DFT results

compound, space group, case, functional, remark, result
C3 Ti1 V3, "R3m, No. 160", (0001) plane strained biaxially by -3%, r²SCAN+rVV10, -, density of states within about 0.2 eV of the Fermi level 0.597 states/eV per atom
Cr5 Ta3, "Cmmm, No. 65", -, vdW-DF2, -, density of states within about 0.2 eV of the Fermi level 0.686 states/eV per atom
ordered Sn0.5Si2.5C, "Pmm2, No. 25", [010]–[100] shear strain: +1.8%, r²SCAN, -, density of states within about 0.2 eV of the Fermi level 0.245 states/eV per atom; energy relative to the unstrained cell 1.290 meV/atom; shear stress 1.531 GPa
Al6 Ni1 Ti1, "C2/m, No. 12", under 5 GPa pressure, GGA-PBEsol, -, density of states within about 0.2 eV of the Fermi level 0.418 states/eV per atom
Ta6W, C2/m, -, GGA-PBEsol, -, density of states within about 0.2 eV of the Fermi level 1.132 states/eV per atom
Au1 Ba1 Mg1, "P-62m, No. 189", uniaxially strained by -1.5% along [11-20], GGA-PBEsol, "doubtful: the cells may differ in a second way, such as a distortion that only some of them made, so their differences needn't come from the stated change", density of states within about 0.2 eV of the Fermi level 0.758 states/eV per atom
MgZnIn, C2/m, -, SOGGA, -, density of states within about 0.2 eV of the Fermi level 0.353 states/eV per atom
Ta4AuC2Sb, P-6m2, on the lattice of Ta4AuC2As, GGA-PBEsol, -, density of states within about 0.2 eV of the Fermi level 0.264 states/eV per atom